First-principles data

vacuum-separated ZrO2 (101) slab containing 8 cation planes and constructed from the tetragonal structure (space group P42/nmc), Miller indices refer to a 3.6 × 3.6 × 5.2 Å cell, 4 O per 45 Å² cell on each surface replaced by 2 F each
functional: r2SCAN+rVV10
remark: not checked against measurements; it may have no barrier to the lower form; only metastable
mean bond length of F bound to 3 cations (inside the film): 2.30 Å
mean Bader charge of F bound to 3 cations (inside the film): -0.81 e